First-principles data

We ran transition-state theory on r²SCAN+rVV10 on a single Co adatom on 3% biaxially tensile-strained Au(111) (remark: not checked against measurements; only a scale, as the barrier is under 3 kT) and found that its hopping rate per path in the easiest direction at 250 °C is 3e+11 s⁻¹ and its hopping rate per path in the easiest direction at 400 °C is 5.1e+11 s⁻¹.
When the elementary step MoO$_2$Br$_2$* → MoO$_2$Br* + Br* on the Si termination of Mo$_3$Si(110) at 17.7 nm⁻² Mo precoverage (1.35 nm² cell) is calculated with RPBE//rev-vdW-DF2, the transition-state energy relative to the gas-phase reactant is -5.70 eV.
We ran ωB97M-V//ωB97X-D3(BJ) on the gas-phase dissociative ionization e⁻ + Hf(OMe)4(thf) → Hf(OMe)3(thf) + OCH3⁺ (rearranged) + 2 e⁻ (thf: tetrahydrofuran) (remark: not checked against measurements) and found that its thermochemical threshold E$_{th}$(0 K) is 12.29 eV.
When the recoil ejection of MoCl from the surface of pristine Mo(100) after an uptake of 7.6 Cl atoms nm⁻² (kick along the outward normal to the group MoCl as a whole with ligands that it shared with its neighbours, which has 9 Mo-Mo, 1 Mo-Cl and 1 Cl-Mo bonds to the surface and whose Mo lies 2.03 Å below the highest atom, 0.79 nm² cell at 0 K) is calculated with DFT (r2SCAN), the mean Bader charge ⟨q_Cl⟩ of its bonding partners before the recoil is -0.58 e and the mean Bader charge ⟨q_Mo⟩ of its bonding partners before the recoil is 0.17 e.
We ran optB88-vdW//rev-vdW-DF2 on the reaction CH2NC* → CH2* + CN* on Al/Cu-terminated η2-CuAl(001) (axes b < c < a) (remark: not checked against measurements) and found that its reaction energy for separately adsorbed reactants and products is -0.78 eV.
We ran DFT (r2SCAN) on Fe on the Al site (Fe$_{Al}$) in AlN (charge +2, 3 unpaired electrons) (remark: rough, as its electronic state depends on the k-points; the force constants are rough) and found that its minimum principal value of the onsite force-constant tensor Φ$_{ii}$ of the iron atom is 21.1 eV/Å², its Fe self-force constant in the principal direction of intermediate stiffness is 25.9 eV/Å² and its on-site IFC of Fe (stiffest axis) is 27.1 eV/Å².
When an N atom (in C2H6N; bonded to 2 C, and to 2 Rh of the surface) of the adsorbed product of the step SiMe3(NMe2) → SiMe3* + NMe2* on clean (111) surface of rhodium (coverage 1.01 per nm²) is calculated with r²SCAN on r²SCAN+rVV10 geometries (remark: the product may have lower forms), the ground-state partial charge on N from Bader analysis is -1.02 e, the QTAIM charge of N in the presence of the core hole, including the hole's charge is -1.10 e and the change in adsorbate Bader electron population from the ground state to the core-hole state (overestimates electron transfer) is 0.77.
When the etch step (*Si)SiI3 + I2(g) → *SiI + SiI4(g) (I2 breaking the last Si-Si back bond; once the site has reacted with 2 HI) on Si(100)-2×1 with the dangling bond of every dimer atom saturated by one H (1.18 nm² cell) is calculated with r²SCAN+rVV10 (remark: not checked against measurements; may include the relief of strain in an etched pit), the overall reaction energy (isolated reactants to isolated products) is -1.52 eV.
We ran HSE06 ΔSCF on r²SCAN geometries on the F-F pair (F$_{O}$–F$_{O}$) in wurtzite BeO (charge -2, atom: F with 2 Be at 1.52 to 1.68 Å, part of the defect) (remark: such values missed their lab check, which had only other elements) and found that its ΔE$_B$(F 1s) relative to F_O (q = +1) is -4.51 eV.
When nonpolar layered hexagonal AlN with its layers held flat and calcium substituting for 2.08% of the cations and oxygen for 2.08% of the anions (stress-free, one quasi-random Al47CaN47O cell) is calculated with DFT (r2SCAN) (remark: not checked against measurements), the a is 3.303 angstrom and the lattice parameter c is 4.168 angstrom.
When silicon (space group Fd-3m) substitutionally doped with zinc to 3.9×10²⁰ atoms/cm³ (0.781 atomic percent) (periodic array of neutral dopants, at the undoped r2SCAN lattice, no spin-orbit coupling) is calculated with TASK on r²SCAN geometries (remark: not checked against measurements; its carriers are neither clearly free nor bound; the valence band edge is ill-defined), the calculated VBM-referenced mean energy of the in-gap impurity band (IB) for minority spin is 0.12 eV, the calculated low-energy edge of the spin-minority impurity band (IB) in the forbidden gap, measured from the VB top is 0.02 eV, the calculated top of the minority-spin in-gap impurity band relative to the VBM is 0.26 eV, the minority-spin (↓) in-gap IB filling is 30 %, the in-gap IB weight on Zn (minority spin, ↓) is 12 % and the proportion of the impurity-induced minority-spin gap states on the zinc atom's nearest neighbours is 22 %.
When the reaction La* + WCl6(g) → [1 W in La's place, with 3 Cl adsorbed]* + LaCl3(g) at a top La atom (originally bonded to 6 O) on clean hexagonal La$_2$O$_3$(0001) surface (1.20 nm² cell) is calculated with RPBE//r²SCAN+rVV10 (remark: not checked against measurements), the ΔE$_{conv}$ is -5.18 eV.
When the Si–H bond-breaking reaction of the model silicon cluster Si(SiH$_3$)$_3$-H with HF$_2$⁻ in water (4 further explicit waters, etchant at 1 mol/L, associative path) is calculated with ωB97M-V/SMD//B3LYP-D4 (remark: this method missed its lab check), the gas-phase electronic contribution to ΔG‡ at 25 °C is 40.9 kJ mol⁻¹, the implicit-solvent correction to the activation free energy at 25 °C is 20.7 kJ mol⁻¹, the zero-point energy contribution to the Gibbs free energy of activation at 25 °C is -10.9 kJ mol⁻¹, the thermal enthalpy correction to ΔG‡ (excluding ZPE) at 25 °C is 10.6 kJ mol⁻¹ and the -TΔS term in the Gibbs free energy barrier at 25 °C is 26.5 kJ mol⁻¹.
We ran optB86b-vdW on r²SCAN geometries on an interstitial Fe atom (Fe$_{i}$) in orthorhombic Mo$_2$C [No. 60] and found that its atomic magnetic moment of iron is 0.3 μ_B.
When the Be-B pair (Be$_{Si}$–B$_{Si}$) in 4H-SiC (4H polytype, charge 0, spin 1/2, on the hexagonal site of Si and the hexagonal site of Si, about C1 symmetry, nucleus: Si with 4 C at 1.86 to 1.90 Å, 1.86 Å from the atom with the most spin) is calculated with hybrid DFT (HSE06) (remark: the cell is far too small for this state; the isotropic part lacks core polarization), the ²⁹Si principal hyperfine coupling constant (smallest in magnitude) is 9.20 MHz, the middle principal silicon-29 HFC value by magnitude is 9.44 MHz and the ²⁹Si A-tensor eigenvalue of greatest magnitude is 9.64 MHz.
We ran rev-vdW-DF2//r²SCAN+rVV10 on the etch step *Al + *OH + HF(g) → *Al-F + H2O(g) (HF turning OH into H2O) on α-Al$_2$O$_3$(1-102) hydroxylated to 4.1 terminal OH and 4.1 bridging OH per nm² (1.22 nm² cell) (remark: not checked against measurements; a better way to the gas may need less) and found that its desorption energy of the gas-phase product is 1.65 eV.
When the H-decorated V_N near the interface between Si$_3$N$_4$ and the polar Al$_{0.25}$Ga$_{0.75}$N surfaces (1.2 Å into the amorphous Si3N4 from interface 1, the metal face, (0001), of Al0.25Ga0.75N against Si3N4) is calculated with DFT (r2SCAN) (remark: one site in one model; one charge is only metastable; the glass itself may hold the carrier; the passivant doesn't stay bonded at the defect; its depth differs with its charge; the same calculation in HSE06 missed its lab check), the defect transition level (+4/+3) above E$_V$ of Al$_{0.25}$Ga$_{0.75}$N is 0.16 eV, the defect transition level (+4/+2) above E$_V$ of Al$_{0.25}$Ga$_{0.75}$N is 0.02 eV and the defect transition level (+3/+2) above E$_V$ of Al$_{0.25}$Ga$_{0.75}$N is -0.11 eV.
We ran RPBE on diffusion of the pair of substitutional Si and a vacancy on Ni sites along the Σ5 (310)[001] symmetric tilt grain boundary in CsCl-type NiAl (remark: not checked against measurements; a path might leave an antisite behind; the defect's lowest form includes an antisite, and might come apart; a lower path may exist) and found that its lowest activation energy for migration along the boundary minus that in the bulk is -1.31 eV and its migration barrier in the easiest direction minus the bulk's, plus the segregation energy is -2.74 eV.
We ran rev-vdW-DF2 on an ordered monolayer of the thiol C11H24OS (R-SH → RS* + H*, R = 11-hydroxyundecyl, H* on a surface anion) on bare rutile SnO2(110) (remark: not checked against measurements; sensitive to the slab's thickness; a small difference, which magnifies errors) and found that its ΔE per added molecule (2.33 → 3.11 molecules/nm², ΔE < 0 favorable) is -2.6 eV and its ΔE per added molecule (3.11 → 4.66 molecules/nm², ΔE < 0 favorable) is -1.0 eV.
We ran r²SCAN ΔSCF on a Ga atom (neighbours O at 1.85, 1.86 and 1.91 Å; H at 1.54 Å; nearest metal Zn at 3.04 Å; 1.54 Å from the defect) at interstitial H (charge -1; as H on metal; nearest metals Ga at 1.5 Å, Zn at 2.2 Å, Ga at 2.7 Å, Ga at 3.2 Å and Zn at 3.7 Å) in amorphous gallium-zinc oxide (2:1 Ga:Zn) (remark: not checked against measurements; a learned potential made the glass; usually not the lowest form at this charge; without the cell's charged background, about 0.2 eV higher per unit of positive charge) and found that its Ga 2p XPS binding energy shift vs. the mean over Ga atoms in the defect-free film is 0.25 eV.
When the band of the Hf-O stretch of OH bonded to two Hf (the lower in wavenumber of 2 such; one mode per cell) at the reacting site after the step O-HfCl3* + H2O → O-HfCl2(OH)* + HCl (earlier: HfCl4 binds at O-H and loses Cl as HCl) on hydroxyl-terminated monoclinic HfO$_2$(-111) with 2.3 terminal and 2.3 bridged OH per nm² (1.3 nm² cell) is calculated with rev-vdW-DF2 (remark: not checked against measurements; the product may have lower forms; less sure, as it couples to atoms that were held), the out-of-plane IR intensity per cell is 17 km/mol.
When the fourth intermediate in the aqueous oxidation of the Si-Si bond of SiF3-SiF3 (a cluster model of silicon) by peracetic acid (3 further explicit waters, etchant at 1 mol/L, multistep oxidation; at this point: with the bond whole) is calculated with ωB97M-V/SMD//B3LYP-D4, the Wiberg bond order (WBO) of the silicon–silicon bond to the leaving group is 0.78, the intrinsic atomic orbital partial charge on the central silicon atom is 1.56 e and the q$_{IAO}$(leaving Si) is 1.62 e.
When CH$_3$NC(CH$_3$)O(ads) → CH$_3$C(O)NCH$_2$(ads) + H(ads) on the Co(0001) surface is calculated with r²SCAN+rVV10//rev-vdW-DF2 (remark: not checked against measurements), the reaction energy for separately adsorbed reactants and products is 0.21 eV.
We ran RPBE on Al at the coincidence-site interface joining Ru(0001) to TiN(001) (one solute atom per 1.01 nm², matched at 16:11 surface cells, rotated by 4.3°, TiN strained by 3.1% and -0.2%) (remark: the same calculation in r2SCAN missed its lab check; an idealized interface, with no sites tried inside the TiN) and found that its solute-induced change in the work of separation per solute atom in the Rice-Wang model, solute on the Ru side after fracture (negative = embrittling) is -0.33 eV.